HSE06, of the electrons alone, at long wavelengths predicts that SiTeO4 (space group Pnma, No. 62) has a linear birefringence of 0.257 and an optical refractive index of 1.723.

HSE gives PdBa2Te (space group R-3m, No. 166) an atomic volume of 39.7 Å³/atom.

r²SCAN, from the optical spectrum gives Cu8Li15Ge6 (space group R-3m, No. 166) (wavelength: 633, thickness: 10) an ω_p,intra of 4.95 eV.

GGA-PBEsol gives KSnCl3 (potassium trichlorostannate) (space group R3c, No. 161) a magnetic moment per atom of 0.00 μB per atom.

GGA-PBEsol gives Ge3N4 (germanium nitride) (space group I-43d, No. 220) a conduction-band effective mass of 0.22 mₑ.

HSE predicts that RaCaPb2F8 (space group I-4m2) has a calculated smallest valence-to-conduction band separation at the same k-point of 6.08 eV.

r²SCAN, of the electrons alone, at long wavelengths gives Al2BePo4 (space group I-4, No. 82) a linear birefringence of 0.011 and an optical refractive index of 3.036.

r²SCAN+D4 gives AsTeI (space group P3m1, No. 156) a ΔH_f of -0.12 eV per atom.

PBE0 predicts that FeO (iron(II) oxide) (space group C2/c, No. 15) has a calculated smallest valence-to-conduction band separation at the same k-point of 3.13 eV and a density ρ of 5.87 g cm⁻³. Measurements on FeO (wustite, Fm-3m) find a density of 5.956 g/cm³ (from cell volume).

PBEsol, quasi-harmonic to first order predicts that WDyN2 (space group C2/m, No. 12) has an orientationally averaged linear TEC α at T = 300 K (GGA-PBEsol) of 5.8 10⁻⁶/K, an average linear thermal expansion coefficient from 300 to 1000 K calculated with PBEsol of 7.0 10⁻⁶/K and a PBEsol Grüneisen parameter γ at 300 K of 1.62.

r²SCAN+rVV10 gives Bi4AgNa3 (space group P4/mmm, No. 123) an atomic volume of 26.9 Å³/atom.

r²SCAN+U+rVV10, averaged at 300 K predicts that TlCrO3 (space group R3c) has an avg. m_h* of 3.29 mₑ.

r²SCAN predicts that YNi2Ge2 (space group I4/mmm) has a density ρ of 7.34 g cm⁻³, an E_hull (compound itself excluded from the hull) of -54 meV/atom, an E_coh per atom of 4.95 eV per atom and a density of states at the Fermi energy of 0.61 per eV per atom.

r²SCAN predicts that ordered LiSn0.5Ge0.5O2 (space group C2, No. 5) has an optical dielectric constant of 4.18, a frequency of the lowest Γ-point optical mode of -58 cm⁻¹ and a highest Γ-point phonon frequency including LO–TO splitting of 798 cm⁻¹.

GGA-PBEsol gives Ru2NbTi (space group P4/mmm, No. 123) a magnetic moment per atom of 0.00 μB per atom.

r²SCAN predicts that SnPd3NaSi (space group Imm2, No. 44) has an atomic volume of 18.4 Å³/atom.

HSE06+D3 gives LuCl3 (lutetium chloride) (space group P63/mmc, No. 194) an atomic volume of 30.2 Å³/atom.

r²SCAN+rVV10 gives PbBaS2 (space group P4/mmm, No. 123) an electron effective mass for density of states calculations of 0.42 mₑ, an electron effective mass in the lightest direction of 0.16 mₑ, an effective electron mass m_n* in the direction of largest mass of 0.82 mₑ, an energy separation to the next conduction band at the CBM of 0.48 eV, a hole density-of-states effective mass of 0.37 mₑ and a smallest principal effective mass of holes of 0.24 mₑ.

r²SCAN predicts that In2ZrSi3O9 (space group P63/m) has an atomic volume of 14.4 Å³/atom.

r²SCAN gives BaTeI (space group C2/m, No. 12) (gap: HSE06, wavelength: 589, thickness: 500) a calculated Kane energy at the minimum direct band gap of 0.15 eV.

r²SCAN predicts that CaSnP2Se6 (space group P21) has a density ρ of 4.45 g cm⁻³, an E_hull (compound itself excluded from the hull) of 12 meV/atom and an E_coh per atom of 3.39 eV per atom.

r²SCAN predicts that MgPo6Te2 (space group P4/nmm, No. 129) has a transparency bandwidth above the lowest plasmon energy of 0.03 eV, an energy width of the hyperbolic regime of 0.61 eV, a CIELAB chroma of 2, a CIELAB L* of 98, a red–green coordinate a* of 0.00 and a b* value of 2.

DD-r²SCANH with spin-orbit coupling gives Cs2TeO3 (cesium tellurite) (space group P-3, No. 147) a smallest vertical gap relative to the band gap E_g, both from DD-r2SCANH of 0.13 eV.

r²SCAN+rVV10 predicts that MoO3 (space group P31c) has a density ρ of 4.05 g cm⁻³, an E_hull (compound itself excluded from the hull) of 25 meV/atom and an E_coh per atom of 5.71 eV per atom. As measured, MoO3 (Pnma) has a density of 4.7 g/cm³ (given as relative density). As measured, MoO3 (rhombic, Pnma) has a cohesive energy of 5.5367 eV per atom (0 K).